Relaxed structures from a DFT study of Te on Ge's site at the perfect screw dislocation in Ge (Fd-3m)

They can include metastable forms and reference structures, such as a clean host or a free molecule. Learned potentials proposed many of the starting structures, and made any amorphous part.

The defect in the dipole's cell (Ge575Te), relaxed in r2SCAN:
576
Lattice="21.2816 -19.7002 2.0054 20.7081 19.7002 -2.014 0 0 16.0607" pbc="T T T"
Ge 30.173 10.249 -1
Ge 27.84 9.474 -0.775
Ge 13.867 6.907 -0.669
Ge 13.872 9.367 -0.739
Ge 25.524 6.19 -0.561
Ge 16.191 10.206 -0.588
Ge 23.177 10.286 -0.567
Ge 16.191 12.666 -0.552
Ge 25.488 13.594 -0.608
Ge 18.554 6.137 -0.493
Ge 20.868 6.982 -0.482
Ge 20.86 9.442 -0.526
Ge 23.17 12.748 -0.514
Ge 18.506 13.508 -0.472
Ge 18.585 3.68 -0.348
Ge 18.483 15.967 -0.332
Ge 20.788 16.824 -0.309
Ge 14.188 -0.477 0.044
Ge 16.445 0.376 -0.041
Ge 34.1 0.406 0.04
Ge 40.814 0.406 0.006
Ge 20.719 19.279 -0.049
Ge 5.84 0.473 0.086
Ge 25.751 -3.659 0.4
Ge 14.115 -2.94 0.371
Ge 5.716 2.922 0.373
Ge 36.102 3.65 0.419
Ge 28.073 -2.817 0.556
Ge 29.967 0.667 0.621
Ge 33.779 2.826 0.585
Ge 8.049 3.671 0.627
Ge 11.827 -6.298 0.749
Ge 11.836 -3.878 0.667
Ge 8.047 6.151 0.727
Ge 30.467 -6.958 0.861
Ge 31.348 6.972 0.889
Ge 10.362 9.421 1
Ge 31.359 9.434 0.958
Ge 9.473 -6.989 1.087
Ge 10.362 6.953 1.083
Ge 32.789 -6.167 1.214
Ge 28.988 6.303 1.23
Ge 12.7 10.191 1.225
Ge 32.798 -3.683 1.327
Ge 28.967 3.887 1.333
Ge 26.675 10.297 1.28
Ge 26.674 12.763 1.345
Ge 7.066 -2.775 1.439
Ge 12.753 2.797 1.399
Ge 15.054 6.099 1.384
Ge 17.366 9.399 1.436
Ge 24.35 9.472 1.422
Ge 15.023 13.476 1.449
Ge 15.072 3.64 1.54
Ge 22.04 6.168 1.533
Ge 17.372 6.94 1.487
Ge 24.355 7.012 1.455
Ge 19.683 10.242 1.481
Ge 19.674 12.7 1.527
Ge 21.986 13.546 1.518
Ge 4.752 -3.639 1.563
Ge 35.135 -2.937 1.603
Ge 26.695 2.924 1.602
Ge 10.754 -0.569 1.672
Ge 19.757 2.857 1.695
Ge 22.063 3.709 1.671
Ge 21.956 16.004 1.665
Ge 26.621 0.456 1.925
Ge 17.536 -0.455 2.028
Ge 35.109 -0.501 2.034
Ge 24.363 -0.397 1.996
Ge 2.293 0.44 1.99
Ge 12.97 0.369 1.959
Ge 19.835 0.402 1.97
Ge 37.391 0.381 2.039
Ge 6.975 -0.341 2.116
Ge 20.042 -16.838 2.28
Ge 22.348 -15.983 2.299
Ge 22.236 -3.698 2.297
Ge 17.595 -2.912 2.272
Ge 24.541 -2.843 2.34
Ge 22.323 -13.524 2.434
Ge 19.957 -6.998 2.437
Ge 22.271 -6.155 2.444
Ge 15.287 -3.756 2.38
Ge 37.275 2.831 2.376
Ge 4.545 3.741 2.387
Ge 17.668 -12.755 2.483
Ge 24.638 -12.683 2.509
Ge 17.653 -10.296 2.531
Ge 24.636 -10.222 2.541
Ge 19.971 -9.456 2.483
Ge 15.301 -6.213 2.522
Ge 15.349 -13.587 2.583
Ge 26.956 -6.918 2.614
Ge 10.626 -2.893 2.613
Ge 12.986 -9.497 2.74
Ge 26.953 -9.378 2.679
Ge 12.989 -7.047 2.743
Ge 29.308 -3.645 2.686
Ge 32.544 3.67 2.713
Ge 29.295 -6.121 2.806
Ge 9.201 3.005 2.76
Ge 32.542 6.134 2.825
Ge 9.104 0.596 3.046
Ge 30.174 10.271 3.023
Ge 33.99 -7.054 3.224
Ge 8.3 -6.129 3.165
Ge 30.03 0.66 3.165
Ge 11.551 6.111 3.162
Ge 8.316 -3.654 3.284
Ge 31.618 -2.876 3.333
Ge 30.181 3.077 3.277
Ge 11.553 3.641 3.309
Ge 13.878 6.918 3.349
Ge 27.826 7.054 3.29
Ge 13.876 9.377 3.277
Ge 27.836 9.505 3.273
Ge 16.195 10.207 3.429
Ge 23.173 10.279 3.446
Ge 25.485 13.58 3.396
Ge 18.546 6.13 3.52
Ge 25.515 6.208 3.464
Ge 20.862 6.976 3.53
Ge 20.856 9.435 3.487
Ge 16.192 12.665 3.466
Ge 23.167 12.739 3.498
Ge 18.506 13.51 3.545
Ge 36.297 -3.767 3.606
Ge 3.55 -2.836 3.633
Ge 16.261 2.818 3.611
Ge 25.523 3.749 3.597
Ge 38.603 -2.914 3.704
Ge 23.221 2.897 3.706
Ge 18.573 3.67 3.664
Ge 18.485 15.968 3.688
Ge 20.787 16.824 3.712
Ge 27.899 -0.341 3.924
Ge 38.586 -0.458 3.985
Ge 3.381 -0.393 3.988
Ge 20.985 -0.422 4.012
Ge 16.306 0.371 3.982
Ge 23.259 0.443 3.982
Ge 40.872 0.404 4.016
Ge 20.717 19.277 4.009
Ge 13.988 -0.49 4.095
Ge 33.976 0.387 4.075
Ge 5.639 0.458 4.067
Ge 23.523 -16.807 4.279
Ge 18.876 -16.022 4.329
Ge 18.761 -3.732 4.298
Ge 21.064 -2.877 4.271
Ge 31.765 -0.572 4.336
Ge 18.789 -6.19 4.438
Ge 25.736 -3.642 4.415
Ge 14.114 -2.938 4.385
Ge 5.713 2.921 4.391
Ge 36.081 3.651 4.446
Ge 18.841 -13.562 4.469
Ge 25.809 -13.502 4.519
Ge 21.156 -12.718 4.455
Ge 21.143 -10.258 4.494
Ge 23.462 -9.416 4.533
Ge 16.475 -7.028 4.518
Ge 23.451 -6.955 4.479
Ge 28.052 -2.782 4.538
Ge 14.169 -12.779 4.638
Ge 16.482 -9.487 4.556
Ge 25.77 -6.109 4.575
Ge 11.781 -3.687 4.643
Ge 33.761 2.817 4.606
Ge 28.13 -12.688 4.69
Ge 14.166 -10.325 4.699
Ge 28.13 -10.23 4.703
Ge 7.992 3.857 4.682
Ge 11.782 -6.166 4.75
Ge 8.001 6.276 4.758
Ge 30.468 -6.989 4.879
Ge 31.35 6.968 4.901
Ge 30.46 -9.45 4.955
Ge 10.366 9.42 5.015
Ge 31.355 9.431 4.971
Ge 9.467 -6.964 5.113
Ge 10.357 6.962 5.091
Ge 32.823 -6.297 5.21
Ge 32.836 -3.872 5.27
Ge 29.016 6.214 5.252
Ge 12.704 10.18 5.253
Ge 26.655 10.326 5.306
Ge 7.077 -2.816 5.422
Ge 12.764 2.76 5.448
Ge 29.003 3.76 5.36
Ge 15.051 6.089 5.405
Ge 24.342 9.477 5.441
Ge 26.657 12.779 5.372
Ge 17.372 6.933 5.506
Ge 24.342 7.019 5.476
Ge 17.366 9.395 5.453
Ge 19.685 10.239 5.497
Ge 19.679 12.699 5.542
Ge 15.02 13.477 5.465
Ge 21.995 13.548 5.534
Ge 4.758 -3.66 5.566
Ge 35.115 -2.941 5.606
Ge 26.692 2.933 5.61
Ge 15.081 3.622 5.566
Ge 22.03 6.174 5.551
Ge 9.073 0.55 5.688
Ge 19.746 2.859 5.71
Ge 22.05 3.717 5.689
Ge 21.967 16.008 5.68
Ge 26.749 0.478 5.911
Ge 17.528 -0.457 5.997
Ge 35.183 -0.48 5.979
Ge 6.857 -0.387 5.981
Ge 24.453 -0.386 6.002
Ge 19.807 0.404 5.965
Ge 37.445 0.372 6.031
Ge 12.854 0.325 6.126
Ge 2.303 0.436 6.067
Ge 20.055 -16.843 6.297
Ge 22.359 -15.993 6.314
Ge 22.238 -3.691 6.315
Ge 17.586 -2.911 6.28
Ge 22.33 -13.533 6.45
Ge 15.282 -3.76 6.4
Ge 24.545 -2.834 6.362
Ge 37.282 2.818 6.38
Ge 4.543 3.738 6.402
Ge 17.663 -12.753 6.502
Ge 24.644 -12.692 6.525
Ge 17.653 -10.294 6.549
Ge 19.97 -9.454 6.502
Ge 19.958 -6.995 6.456
Ge 15.302 -6.217 6.531
Ge 22.272 -6.15 6.462
Ge 15.344 -13.589 6.608
Ge 24.633 -10.234 6.556
Ge 26.947 -6.956 6.62
Ge 9.202 2.874 6.628
Ge 12.979 -9.491 6.726
Ge 26.958 -9.421 6.687
Ge 12.98 -7.032 6.708
Ge 29.263 -3.674 6.66
Ge 32.504 3.645 6.726
Ge 29.271 -6.144 6.809
Ge 10.629 -3.021 6.778
Ge 32.524 6.118 6.84
Ge 31.71 -0.623 6.944
Ge 30.171 10.259 7.037
Ge 10.726 -0.612 7.062
Ge 8.279 -6.124 7.193
Ge 31.617 -3.041 7.185
Ge 11.529 6.109 7.172
Ge 33.996 -7.076 7.259
Ge 8.278 -3.655 7.334
Ge 30.171 2.922 7.33
Ge 11.513 3.635 7.294
Ge 27.822 7.056 7.269
Ge 13.873 9.362 7.297
Ge 27.833 9.5 7.269
Ge 13.868 6.904 7.366
Ge 16.191 10.204 7.444
Ge 25.489 13.593 7.43
Ge 18.554 6.138 7.541
Ge 25.514 6.206 7.472
Ge 20.859 9.442 7.509
Ge 23.176 10.287 7.468
Ge 16.19 12.664 7.478
Ge 23.17 12.748 7.52
Ge 36.291 -3.765 7.604
Ge 3.571 -2.841 7.641
Ge 16.281 2.825 7.642
Ge 25.523 3.751 7.612
Ge 20.868 6.983 7.554
Ge 18.505 13.506 7.558
Ge 38.593 -2.916 7.719
Ge 23.219 2.897 7.714
Ge 18.586 3.68 7.688
Ge 18.482 15.964 7.697
Ge 20.786 16.822 7.722
Ge 33.83 0.307 7.924
Ge 38.534 -0.465 8.022
Ge 3.529 -0.393 8.017
Ge 20.959 -0.421 8.01
Ge 27.805 -0.391 7.995
Ge 16.447 0.379 7.996
Ge 23.249 0.439 7.96
Ge 40.814 0.402 8.043
Ge 20.717 19.277 7.985
Ge 14.19 -0.474 8.079
Ge 5.845 0.472 8.12
Ge 30.005 0.599 8.174
Ge 23.518 -16.807 8.309
Ge 18.876 -16.022 8.339
Ge 18.754 -3.727 8.311
Ge 21.058 -2.875 8.285
Ge 25.738 -3.666 8.423
Ge 14.117 -2.938 8.403
Ge 5.717 2.92 8.406
Ge 36.063 3.618 8.442
Ge 18.842 -13.565 8.48
Ge 25.81 -13.505 8.544
Ge 21.155 -12.722 8.465
Ge 21.143 -10.264 8.507
Ge 23.459 -9.423 8.547
Ge 16.466 -7.03 8.536
Ge 23.448 -6.964 8.493
Ge 18.781 -6.187 8.453
Ge 16.474 -9.489 8.572
Ge 25.766 -6.129 8.583
Ge 28.052 -2.821 8.558
Ge 33.746 2.75 8.573
Ge 14.149 -12.772 8.654
Ge 14.147 -10.304 8.711
Ge 28.124 -10.22 8.747
Ge 11.838 -3.874 8.7
Ge 8.049 3.671 8.659
Ge 28.123 -12.671 8.758
Ge 11.828 -6.294 8.781
Ge 8.047 6.15 8.759
Ge 30.46 -6.99 8.884
Ge 31.35 6.969 8.919
Ge 30.461 -9.451 8.969
Ge 10.36 9.42 9.032
Ge 31.359 9.431 8.989
Ge 9.474 -6.982 9.12
Ge 10.361 6.953 9.116
Ge 32.798 -6.247 9.204
Ge 32.809 -3.803 9.244
Ge 28.995 6.278 9.247
Ge 28.987 3.859 9.321
Ge 12.697 10.194 9.261
Ge 26.676 10.296 9.329
Ge 12.753 2.799 9.432
Ge 15.052 6.107 9.423
Ge 26.676 12.763 9.387
Ge 7.067 -2.775 9.473
Ge 17.371 6.943 9.521
Ge 24.356 7.015 9.495
Ge 17.364 9.402 9.47
Ge 24.35 9.474 9.459
Ge 19.681 10.243 9.515
Ge 15.015 13.482 9.474
Ge 4.753 -3.64 9.598
Ge 35.101 -2.953 9.605
Ge 26.705 2.923 9.607
Ge 15.071 3.645 9.577
Ge 22.041 6.169 9.571
Ge 19.671 12.701 9.56
Ge 21.984 13.546 9.552
Ge 10.755 -0.567 9.705
Ge 19.76 2.857 9.733
Ge 22.066 3.71 9.711
Ge 21.953 16.004 9.697
Ge 26.62 0.462 9.93
Ge 34.963 -0.506 9.957
Ge 24.366 -0.396 10.013
Ge 2.292 0.439 10.024
Ge 12.971 0.371 9.993
Ge 19.836 0.403 10.017
Ge 37.287 0.357 10.028
Ge 17.537 -0.454 10.068
Ge 6.978 -0.34 10.15
Ge 20.04 -16.843 10.315
Ge 22.345 -15.987 10.333
Ge 22.236 -3.7 10.326
Ge 17.596 -2.911 10.307
Ge 15.288 -3.756 10.413
Ge 24.539 -2.842 10.365
Ge 37.245 2.808 10.398
Ge 4.546 3.742 10.419
Ge 22.319 -13.529 10.467
Ge 17.654 -12.769 10.512
Ge 24.633 -12.69 10.54
Ge 19.966 -9.463 10.514
Ge 19.955 -7.003 10.467
Ge 22.269 -6.157 10.475
Ge 15.333 -13.612 10.607
Ge 17.647 -10.307 10.561
Ge 24.63 -10.231 10.571
Ge 26.948 -6.938 10.636
Ge 15.302 -6.213 10.555
Ge 10.627 -2.892 10.646
Ge 26.945 -9.391 10.707
Ge 29.308 -3.68 10.665
Ge 30.12 0.567 10.733
Ge 32.539 3.633 10.703
Ge 12.986 -9.498 10.772
Ge 12.989 -7.048 10.775
Ge 29.279 -6.141 10.819
Ge 9.201 3.007 10.792
Ge 32.545 6.102 10.843
Ge 9.106 0.598 11.08
Ge 30.178 10.26 11.056
Ge 8.301 -6.129 11.2
Ge 31.639 -2.936 11.171
Ge 30.199 2.951 11.217
Ge 11.55 6.116 11.195
Ge 33.982 -7.053 11.254
Ge 8.317 -3.654 11.318
Ge 11.552 3.645 11.342
Ge 27.85 7.01 11.325
Ge 13.867 9.397 11.319
Ge 27.848 9.473 11.31
Ge 13.874 6.932 11.388
Ge 25.484 13.581 11.432
Ge 25.526 6.197 11.495
Ge 20.855 9.436 11.521
Ge 16.191 10.215 11.461
Ge 23.172 10.279 11.481
Ge 16.184 12.674 11.495
Ge 23.166 12.739 11.531
Ge 36.281 -3.758 11.615
Ge 16.263 2.817 11.645
Ge 25.549 3.739 11.619
Ge 18.546 6.13 11.553
Ge 20.862 6.977 11.565
Ge 18.499 13.516 11.576
Ge 38.59 -2.914 11.725
Ge 3.548 -2.836 11.666
Ge 23.242 2.891 11.738
Ge 18.575 3.67 11.698
Ge 18.474 15.976 11.713
Ge 20.779 16.827 11.741
Ge 28.02 -0.316 11.838
Ge 38.529 -0.456 11.978
Ge 3.381 -0.392 12.02
Ge 16.306 0.371 12.018
Ge 23.298 0.437 12.02
Ge 40.832 0.402 12.031
Ge 20.698 19.281 12.024
Ge 31.579 -0.712 12.131
Ge 13.987 -0.491 12.129
Ge 21.012 -0.422 12.052
Ge 33.827 0.298 12.059
Ge 5.639 0.46 12.099
Ge 23.523 -16.807 12.311
Ge 18.767 -3.733 12.33
Ge 21.073 -2.878 12.304
Ge 18.851 -16.034 12.356
Ge 25.763 -3.635 12.429
Ge 14.113 -2.94 12.417
Ge 5.715 2.923 12.422
Ge 18.829 -13.573 12.498
Ge 25.809 -13.501 12.55
Ge 21.147 -12.723 12.484
Ge 21.141 -10.261 12.524
Ge 16.476 -7.032 12.549
Ge 23.457 -6.953 12.508
Ge 18.791 -6.191 12.468
Ge 28.081 -2.755 12.51
Ge 36.039 3.619 12.469
Ge 16.479 -9.492 12.585
Ge 23.461 -9.417 12.563
Ge 25.778 -6.105 12.597
Ge 33.718 2.747 12.61
Ge 14.163 -12.792 12.663
Ge 28.131 -12.684 12.722
Ge 14.165 -10.336 12.728
Ge 28.132 -10.226 12.732
Ge 11.781 -3.69 12.675
Ge 7.993 3.862 12.714
Ge 11.783 -6.17 12.782
Ge 8.003 6.282 12.789
Ge 30.467 -6.974 12.901
Ge 31.362 6.938 12.924
Ge 30.46 -9.438 12.985
Ge 10.365 9.435 13.046
Ge 31.358 9.408 13
Ge 9.469 -6.972 13.146
Ge 10.357 6.973 13.124
Ge 32.816 -6.257 13.238
Ge 32.825 -3.816 13.215
Ge 29.053 6.12 13.276
Ge 12.693 10.221 13.296
Ge 26.661 10.313 13.332
Ge 29.062 3.625 13.375
Ge 15.05 6.09 13.435
Ge 26.659 12.77 13.4
Ge 7.076 -2.816 13.454
Ge 12.763 2.759 13.478
Ge 17.37 6.936 13.535
Ge 24.35 7.009 13.505
Ge 17.364 9.398 13.482
Ge 24.346 9.47 13.472
Ge 19.683 10.243 13.527
Ge 15.018 13.487 13.5
Ge 4.757 -3.659 13.599
Ge 35.112 -2.936 13.633
Ge 26.72 2.912 13.635
Ge 15.079 3.623 13.595
Ge 22.035 6.17 13.581
Ge 19.676 12.704 13.571
Ge 21.992 13.551 13.563
Ge 9.072 0.551 13.72
Ge 19.755 2.857 13.74
Ge 22.062 3.711 13.717
Ge 21.963 16.012 13.707
Ge 26.879 0.464 13.899
Ge 17.537 -0.46 14.027
Ge 35.148 -0.468 13.957
Ge 6.857 -0.387 14.012
Ge 24.544 -0.39 14.029
Ge 19.82 0.402 13.996
Ge 37.421 0.377 14.047
Ge 2.29 0.439 14.09
Ge 12.851 0.324 14.156
Ge 20.044 -16.843 14.32
Ge 22.352 -15.993 14.341
Ge 22.256 -3.689 14.344
Ge 17.588 -2.914 14.31
Ge 15.283 -3.763 14.43
Ge 24.573 -2.838 14.384
Ge 37.274 2.823 14.399
Ge 4.543 3.743 14.431
Ge 22.329 -13.532 14.478
Ge 17.649 -12.766 14.53
Ge 19.967 -9.457 14.532
Ge 19.961 -6.997 14.486
Ge 22.279 -6.149 14.491
Ge 15.328 -13.614 14.634
Ge 24.645 -12.688 14.554
Ge 17.648 -10.303 14.578
Ge 24.637 -10.227 14.585
Ge 26.954 -6.94 14.648
Ge 15.301 -6.221 14.56
Ge 26.964 -9.409 14.716
Ge 12.979 -7.04 14.738
Ge 29.238 -3.634 14.67
Ge 9.202 2.875 14.658
Ge 12.979 -9.502 14.754
Ge 29.283 -6.117 14.836
Ge 10.628 -3.022 14.808
Ge 32.512 3.613 14.763
Ge 32.524 6.097 14.877
Ge 10.724 -0.613 15.092
Ge 8.28 -6.128 15.222
Ge 31.623 -3.113 15.223
Te 31.753 -0.445 15.161
Ge 11.53 6.11 15.2
Ge 33.976 -7.018 15.306
Ge 11.513 3.636 15.324
Ge 27.839 7.02 15.277
Ge 8.278 -3.658 15.364
Ge 30.193 2.895 15.468
Ge 36.286 -3.756 15.635
Ge 25.541 3.732 15.638
Ge 3.568 -2.837 15.67
Ge 16.282 2.821 15.666
Ge 23.231 2.89 15.742
Ge 38.591 -2.91 15.753
Ge 38.531 -0.457 16.039
Ge 3.522 -0.39 16.041
Ge 20.987 -0.423 16.033
Ge 23.292 0.432 15.976
Ge 27.856 -0.391 16.078
Ge 23.517 -16.803 16.335
Ge 18.759 -3.727 16.339
Ge 21.067 -2.877 16.311
Ge 18.872 -16.021 16.365
Ge 18.84 -13.563 16.508
Ge 21.155 -12.719 16.493
Ge 21.145 -10.261 16.536
Ge 23.454 -6.958 16.524
Ge 18.782 -6.187 16.482
Ge 25.813 -13.498 16.574
Ge 16.473 -9.493 16.602
Ge 23.463 -9.418 16.577
Ge 16.466 -7.032 16.565
Ge 25.775 -6.121 16.616
Ge 14.148 -12.783 16.685
Ge 14.145 -10.312 16.742
Ge 28.126 -12.661 16.788
Ge 28.129 -10.205 16.779
Ge 30.466 -9.43 17.002
